DFT results

the aqueous cleavage of the Si-O bond of Si(OSiH3)2(CH3)-OSiH3 (a cluster model of a low-k organosilicate) by H3PO4, 3 further explicit waters, etchant at 1 mol/L, associative path; r²SCAN-D4/SMD//B3LYP-D4 (remark: this method missed its lab check); G(reactant complex) − G(separated reactants) at 25 °C 24.2 kJ/mol; Gibbs free energy change for forming the intermediate adduct from the separated reactants at 25 °C 84.5 kJ/mol; Gibbs energy of the Si–O cleavage/H-transfer transition state TS2 at 25 °C relative to the reactants at infinite separation 83.4 kJ/mol; G(product complex) − G(separated reactants) at 25 °C 16.6 kJ/mol
splitting of the Zn(OH)(H$_2$O)$_2$-OGa(OH)$_2$(H$_2$O) cluster at its Zn-O linkage by OH⁻ in aqueous medium (model for IGZO, ITO and other In, Ga, Zn or Sn oxides), hydrolysis in 1 M etchant with 3 extra explicit solvent waters; r²SCAN-D4/SMD//B3LYP-D4 (remark: this method missed its lab check; includes the metal's uptake of water; the metal may hold too few waters; forms with a further bridge, which can be much lower, were left out); G(reactant complex) − G(separated reactants) at 25 °C -36.4 kJ/mol; Gibbs energy of the activated complex for zinc–oxygen bond rupture minus that of the isolated reactants at 25 °C -9.6 kJ/mol; G(product complex) − G(separated reactants) at 25 °C -28.8 kJ/mol